DFT results

At the DFT-r2SCAN level, an O atom (bonded to 3 In and 1 Zn; 3.20 Å from the defect) at interstitial H (charge -1; as a hydroxyl; nearest metals Zn at 2.2 Å, In at 2.6 Å, Zn at 2.9 Å, In at 3.1 Å and In at 3.1 Å) in amorphous In-Zn oxide (In:Zn = 2:1) (remark: such values missed their lab check; a learned potential made the glass; the structure isn't a minimum in HSE06; it may ionize in a larger cell; metals trap two of the electrons, and in HSE06 such forms are almost never as stable as charge +1; includes a lasting rearrangement of the glass) shows a quadrupole coupling C_Q of ¹⁷O of -2.76 MHz and a field-gradient asymmetry η of 0.87.
At the HSE06 on r²SCAN+rVV10 geometries level, an unsupported 6-cation-layer ZrO2 (100) slab cleaved from the monoclinic P21/c phase (double-sided HF adsorption, 2 per side per 28 Å² cell) (remark: this method missed its lab check; sensitive to the arrangement of H; the k-mesh can miss a band edge) shows an ionisation energy (from the bulk band edge, mean of both faces) of 8.75 eV.
At the r²SCAN-D4//ωB97X-D3(BJ) level, the gas-phase dissociation MoCp2Me2 → MoCp2Me + CH3 (remark: not checked against measurements) shows a bond dissociation energy at 0 K of 1.69 eV.
According to r²SCAN ΔSCF on r²SCAN+rVV10 geometries, a C atom (bonded to 3 H and C) of intact adsorbed SiMe3(OEt) on bare Ru(0001) (coverage 0.99 per nm²) (remark: its lab check passed, but had no case like this; at best metastable, as a reacted form is lower) has a core-level C 1s binding energy (from the Fermi level, calibrated to one measured line) of 284.77 eV.
At the scalar-relativistic r²SCAN level, a pair of neutral S and Xe atoms in vacuum (minimum-energy electronic state among those found) shows a highest occupied orbital energy (0.25 Å apart) of -1.96 eV, a highest occupied orbital energy (0.3 Å apart) of -3.66 eV, a highest occupied orbital energy (0.35 Å apart) of -2.71 eV, a highest occupied orbital energy (0.4 Å apart) of -2.94 eV, a highest occupied orbital energy (0.45 Å apart) of -3.05 eV and a highest occupied orbital energy (0.5 Å apart) of -3.11 eV.
At the DFT-r2SCAN level, a H–Be defect pair (H_i–Be_Ga) in beta-Ga2O3 [C2/m, no. 12] (charge +1, at a 4-fold site of Ga, C1 symmetry, atom: the defect's Be, with 4 O as neighbours) (remark: a nearby empty level may soften the modes too much) shows an on-site force constant (stiffest axis, with all other atoms held) of 17.6 eV/Å², an on-site force constant (middle axis, with all other atoms held) of 10.5 eV/Å² and an on-site force constant (softest axis, with all other atoms held) of 7.31 eV/Å².
At the ωB97M-V/SMD//B3LYP-D4 level, the second transition state in the aqueous cleavage of the Si-Si bond of Si(SiH3)(NH2)(OH)-SiH3 (a cluster model of silicon with nitrogen) by water (3 further explicit waters, in pure water, associative path; at this point: Si-Si breaks and H transfer) shows a Si-Si Wiberg bond order (bond to the leaving group) of 0.16, an intrinsic atomic orbital charge on the central Si of 1.41 e and an intrinsic atomic orbital charge on the leaving Si of -0.26 e.
At the DFT-r2SCAN level, Mo self-diffusion along the coincidence interface of Mo(110) with Si-terminated 3C-SiC(111) (surface cell ratio 6:5, misorientation 19.5°, ε1 = 2.3% and ε2 = 0.2% in SiC) (remark: this method missed its lab check; an idealized interface) shows a formation energy of the Mo vacancy of 1.09 eV and a formation energy of the Mo self-interstitial of 1.98 eV.